With HSE06, we obtain for the (100) surface plane of Nb<sub>2</sub>Pd intermetallic [Fmmm] (d<sub>slab</sub> = 3.6 Å) (remark: doubtful: it includes the strain energy of another functional's geometry) a γ<sub>surf</sub> of 2.41 J m⁻².
With r2SCAN, we obtain for a Ge-for-As substitution (Ge<sub>As</sub>) (next to 4 Al) in Al3 As2 In1 Sb2 [P3m1] (1 of 8 replaced) a lattice constant a of 4.222 angstrom, a unit-cell edge length c of 14.17 angstrom, a mean distance between the dopant and its 4 nearest neighbours of 2.473 angstrom and a volume change per atom of -0.174 %.